Computed values

When orthorhombic As1 Ga3 P1 Sb1 (Imm2) (uniaxially strained by +2.4% along [001], zero transverse strain) is calculated with PBEsol, the energy relative to the unstrained cell is 4.060 meV/atom and the uniaxial stress, positive in tension is 2.433 GPa.
We ran r²SCAN on MgHg2Te3 (I-4m2) (-2.4% uniaxial strain along [110], other dimensions held) and found that its energy relative to the unstrained cell is 3.269 meV/atom and its uniaxial stress, positive in tension is -1.252 GPa.
When hexagonal Al3 C6 Zr4 (P63/mmc) (uniaxially strained by +3% along [0001], zero transverse strain) is calculated with MACE-MPA-0 (machine-learned potential), the energy relative to the unstrained cell is 12.26 meV/atom and the uniaxial stress, positive in tension is 10.22 GPa.
When orthorhombic B2 Ca1 Li4 O6 (Pnnm) (ε_biax = +1.5% in the (100) plane) is calculated with PET-MAD-S 1.6 (machine-learned potential), the energy relative to the unstrained cell is 1.837 meV/atom and the mean in-plane stress, positive in tension is 1.960 GPa.
We ran LDA on tetragonal ordered InP0.25As0.25Sb0.5 (I-4) (ε_biax = -0.75% in the (001) plane) and found that its energy relative to the unstrained cell is 0.757 meV/atom and its mean in-plane stress, positive in tension is -0.525 GPa.
When tetragonal C2 Ge1 Pb1 (P-4m2) (-2% [110] uniaxial strain) is calculated with PBEsol, the energy relative to the unstrained cell is 3.030 meV/atom and the uniaxial stress, positive in tension is -3.156 GPa.
We ran LDA on rhombohedral IGZO (R3m) (-3% [0001] uniaxial strain) and found that its energy relative to the unstrained cell is 6.118 meV/atom and its uniaxial stress, positive in tension is -5.655 GPa.
We ran GFN1-xTB (tight binding) on CuPt-ordered Ga0.5Al0.5As (R3m) ((0001) biaxial strain, ε_∥ = +3.6%, ε_⊥ = 0) and found that its energy relative to the unstrained cell is 23.92 meV/atom and its mean in-plane stress, positive in tension is 4.282 GPa.